Q: What does DFT-PBEsol give for ZnIn2SSe3 in P1?
A: The Debye temperature (elastic) is 214.4 K.

Task: estimate the DFT-PBEsol result for RhPt5 in C2/m, #12.
Answer: Debye temperature (elastic) 280.7 K

Q: What does DFT-PBEsol give for Cu2GeSTe2 in Imm2, #44?
A: The Debye temperature (elastic) is 236.2 K.

Task: estimate the DFT-PBEsol result for Ru2ZrN in Cmmm, #65.
Answer: Debye temperature (elastic) 427.4 K

Task: estimate the DFT-PBEsol result for TiAuB in Cmcm, #63.
Answer: Debye temperature (elastic) 465.7 K

Task: estimate the DFT-PBEsol result for FrLuO2 in P63/mmc, #194.
Answer: Debye temperature (elastic) 274.0 K

Q: What does DFT-PBEsol give for AuBiO2 in C2/m, #12?
A: The Debye temperature (elastic) is 167.6 K.

Q: What does SevenNet-l3i5 (machine-learned potential) give for BaMn2P2O in P4/mmm, #123?
A: The Debye temperature (elastic) is 339.1 K.

Q: What does DFT-PBEsol give for ordered Cs0.5Rb0.5MgBi in P4mm, #99?
A: The Debye temperature (elastic) is 145.5 K.

Task: estimate the HISS result for VZnAl2 in I-4m2, #119.
Answer: Debye temperature (elastic) 538.4 K

Task: estimate the DFT-PBEsol result for ScNbO4 (scandium orthoniobate) in C2/m, #12.
Answer: Debye temperature (elastic) 497.3 K

Task: estimate the DFT-PBEsol result for KTlS in P3m1, #156.
Answer: Debye temperature (elastic) 142.1 K